DFT results

Within r²SCAN+rVV10//rev-vdW-DF2, Ru(acac)2(CO)2* → Ru(acac)(CO)2* + acac* (acac = acetylacetonate) on Ru(0001) with a preadsorbed Zn layer of 15.7 per nm² (1.59 nm² cell, acac: acetylacetonate) (remark: the same calculation in rev-vdW-DF2 missed its lab check on clean surfaces' barriers; DFT didn't follow the whole path) is found to have an activation barrier from the adsorbed reactant of 0.92 eV and an energy of the transition state relative to the gas-phase reactant of 0.25 eV.
Vacancy-trapped chlorine in cubic metallic silver (Fm-3m) (equilibrated vacancies, P_Cl2 = 1 bar, provided no compound phase forms) was studied in PBEsol on rescaled r²SCAN geometries (remark: not checked against measurements), where its log10 of the solubility in Cl atoms per host atom (100 °C) equals -5.6, its log10 of the solubility in Cl atoms per host atom (400 °C) equals -4.6 and its log10 of the solubility in Cl atoms per host atom (800 °C) equals -4.1.
hexagonal cobalt metal (P6_3/mmc) (uniaxial tension along [0001] superimposed on a constant hydrostatic pressure of 4 GPa, other stress components relaxed, stress and strain relative to the hydrostatic state) was studied in PBEsol (remark: past the first instability in PBEsol), where its magnetic moment (per 2-atom cell, at 27.5% tensile strain) equals 3.47 μB, its magnetic moment (per 2-atom cell, at 30% tensile strain) equals 3.49 μB, its magnetic moment (per 2-atom cell, at 32.5% tensile strain) equals 3.5 μB and its magnetic moment (per 2-atom cell, at 35% tensile strain) equals 3.51 μB.
Zn on Cu's site next to a vacancy of O in Cu2O (Pn-3m) (in its lowest form at each charge) was studied in HSE06 (remark: not checked against measurements), where its change in formation energy at a hydrostatic volume change of -1.5% (charge -1, Fermi level at the valence band top) equals -134 meV, its change in formation energy at a hydrostatic volume change of +1.5% (charge -1, Fermi level at the valence band top) equals 111 meV, its change in formation energy at -2% biaxial strain in the (001) plane in the most favourable orientation (charge -1, Fermi level at the valence band top) equals -121 meV, its change in formation energy at +2% biaxial strain in the (001) plane in the most favourable orientation (charge -1, Fermi level at the valence band top) equals -74 meV, its change in formation energy at -1% strain under uniaxial stress along [110] in the most favourable orientation (charge -1, Fermi level at the valence band top) equals -44 meV and its change in formation energy at +1% strain under uniaxial stress along [110] in the most favourable orientation (charge -1, Fermi level at the valence band top) equals -28 meV.